{"formula": "copper iron titanium sulfide Cu2FeTiS4", "sg": "P-4m2", "xc": "HSE06", "theoretical band gap [eV]": 0.88}
{"formula": "barium platinum titanium oxide Ba2PtTiO5", "sg": "Pmm2", "xc": "HSE06", "theoretical band gap [eV]": 1.60}
{"formula": "KSiBO4", "sg": "P63", "xc": "DD-r2SCANH", "theoretical band gap [eV]": 9.60}
{"formula": "Li2ZnAl2S5", "sg": "Pna21", "xc": "r²SCAN", "theoretical band gap [eV]": 4.11}